Simulation summary

Crystal	Case	Functional	Remark	Activation energy with respect to the adsorbed reactant [eV]	E_TS relative to separated reactants [eV]	E_b,rev referenced to the adsorbed products [eV]
hydroxylated α-cristobalite SiO2(101) with 4.9 single silanols per nm²	reaction OH* + MeSO3H → O3SMe* + H2O (surface group's replacement), 1.63 nm² cell	RPBE//r2SCAN+rVV10	not checked against measurements	1.31	0.83	0.99